Simulation summary

CaScPt₂Ga [I4̄m2]
functional: r²SCAN
modulus of rigidity (G): 26.3 GPa
E: 72.6 GPa
Poisson's coefficient ν: 0.38
density ρ: 8.94 g cm⁻³
bulk modulus (K): 102 GPa
universal elastic anisotropy index: 1.2

Sr₂Pd₃Ga₄Sn [P4̄m2]
functional: r²SCAN
N(E_F): 0.49 per eV per atom

MnRuAs [Pnma]
functional: r²SCAN
bare plasma frequency ω_pl: 0.41 eV
r.m.s. Fermi speed: 1.20 ×10⁵ m/s
figure of merit ρ_0λ: 398 ×10⁻¹⁶ Ω m²
smallest principal plasma frequency: 0.36 eV
largest principal value of ω_p: 0.46 eV
ρλ along the most favorable axis: 335 ×10⁻¹⁶ Ω m²

Au₃Zn₂ [Fdd2]
functional: r²SCAN
absorptive part of the interband relative permittivity at 0.5 eV: 61
absorptive part of the interband relative permittivity at 0.75 eV: 35
absorptive part of the interband relative permittivity at 1 eV: 34
absorptive part of the interband relative permittivity at 1.25 eV: 38
absorptive part of the interband relative permittivity at 1.5 eV: 38
absorptive part of the interband relative permittivity at 2 eV: 22